| Formula | Symmetry | System | Theory | Result |
|---|---|---|---|---|
| cesium scandium cadmium fluoride CsScCdF₆ | P312 | - | r²SCAN+SOC | energy of formation -3.39 eV/atom |
| Ca₃Se₂Te | P3̄m1 | 3 GPa | DD-PBE0 | computed smallest direct gap 3.217 eV |
| chromium molybdenum silicide Cr₂MoSi | Ama2 | - | PBEsol | energy of formation -0.34 eV/atom |
| Ba2Mg3Ge | R-3m | - | SevenNet-0 (machine-learned potential) | elastic constant C44 13.19 GPa; Poisson's ratio (Hill average) 0.295; longitudinal speed of sound in a polycrystal 3.372 km/s; transverse speed of sound in a polycrystal 1.819 km/s; elastic Debye temperature 194.5 K |